DFT results

CsOsO3N (space group Pnma); DFT-r2SCAN; magnetic moment per atom: 0.00 Bohr magnetons per atom
PtVO4 (space group Cmmm); r²SCAN+U; magnetic moment per atom: 0.00 Bohr magnetons per atom
MgBeTe2 (space group I-42d, #122); HSEsol; magnetic moment per atom: 0.00 Bohr magnetons per atom
Mg5CdO6 (space group C2/m, #12); DFT-r2SCAN; magnetic moment per atom: 0.00 Bohr magnetons per atom
Cu5Zn4Te3O18 (space group C2/c, #15); DFT-r2SCAN (remark: the magnetic order is undecided); magnetic moment per atom: 0.00 Bohr magnetons per atom
Ni3Te2 (space group P21/m); r²SCAN+rVV10; magnetic moment per atom: 0.06 Bohr magnetons per atom
TaW15B16 (space group C2, #5); DFT-r2SCAN; magnetic moment per atom: 0.00 Bohr magnetons per atom
Ag2Ga2Se3S (space group C2); DFT-HSE06; magnetic moment per atom: 0.00 Bohr magnetons per atom
Ta7Mo (space group Im-3m); DFT-r2SCAN; magnetic moment per atom: 0.00 Bohr magnetons per atom
Sr4As2S (space group I-42d, #122); DFT-HSE06; magnetic moment per atom: 0.00 Bohr magnetons per atom
U3Sb4 (space group I-43d); r²SCAN+rVV10; magnetic moment per atom: 0.34 Bohr magnetons per atom [expt.: saturation moment per atom 0.669 μB (Th3P4 type)]
La2ZnNiO6 (space group P2_1/c, #14); r²SCAN+U; magnetic moment per atom: 0.00 Bohr magnetons per atom
In2Si2O7 (space group C2/m, #12); r²SCANh; magnetic moment per atom: 0.00 Bohr magnetons per atom
Co3Sn7 (space group Im-3m, #229); DFT-r2SCAN; magnetic moment per atom: 0.00 Bohr magnetons per atom
skutterudite BaPt4Ge12; r²SCAN+rVV10; magnetic moment per atom: 0.00 Bohr magnetons per atom
Cu8Ge3 (space group R-3c, #167); r²SCAN+rVV10; magnetic moment per atom: 0.00 Bohr magnetons per atom